HfZrSe3Te (Pm), neutral Te vacancy (next to 2 Hf and 1 Zr), 24-atom cell, from the pure elements; r²SCAN+D3(BJ); formation energy 3.10 eV
potassium niobate (Amm2, #38), Ta(Nb), substitution level 1/8; HSE06; substitution energy -0.68 eV
Ti8GaC4 (I4/m, #87), C(i)^0, 26-atom supercell; r2SCAN; density of states within about 0.4 eV of the Fermi level 0.502 states/eV per atom
ilmenite nickel(II) titanate, Si(Ti), substitution level 1/8; HSE06 (remark: not the ground state; doubtful: it includes the strain energy of another functional's geometry); substitution energy 1.93 eV
PbZnCd2SSe3 (Pm); PBEsol (remark: doubtful: the cell and its end members may not have kept one structure); energy of mixing from PbCd3SSe3 and PbZn3SSe3 in the Pmm2 structure -2.975 meV/atom
HfTiCr6C4N4 (P-1, #2); r2SCAN; volume 8.9 Å³ per atom
YAuSi (P-62m); r²SCAN+rVV10+SOC; density of states within about 0.2 eV of the Fermi level 0.163 states/eV per atom
TiAl7 (P2/m, #10), Al(Ti)^0, 32-atom supercell; r2SCAN; mean outward shift of the defect site's first shell of neighbours 0.012 Å; largest shift of a host atom 0.111 Å
GeSiC (I41md, #109), (1 1 0) slab, 3.6 Å slab; r2SCAN; work function 4.69 eV
Tl2ZrSe3 (P21/m, #11), (0 1 0) slab, 6.0 Å slab; r2SCAN; ionization potential 5.57 eV
Ag2AuSn (P4/mmm, #123), V(Au)^0, supercell size: 32 atoms, reference: pure elements; r2SCAN; formation energy 0.58 eV
MgRuNiAl (F-43m), (110) surface, 8.4 Å film; SevenNet-l3i5 (machine-learned potential); surface energy 1.47 J/m²
Ca2AuGe2 (C2/m, #12), Ti(Ca) (11-fold site), substitution level 1/12; PBEsol; density of states within about 0.4 eV of the Fermi level 0.342 states/eV per atom
ordered Sn0.125Si0.875 (P21/m, #11), V(Si)^0 (site 6 of 7), 32-atom supercell; HSE06; density of states within about 0.4 eV of the Fermi level 0.116 states/eV per atom
Fr5Br2I3 (C2/m); SOGGA; formation energy -1.66 eV per atom
Heusler ScCu2Ga (Fm-3m, #225); OFR2; density of states within about 0.4 eV of the Fermi level 0.347 states/eV per atom